[DFT-HSE06] SrMo6Te6 (P-6): computed E_g = 0.00 eV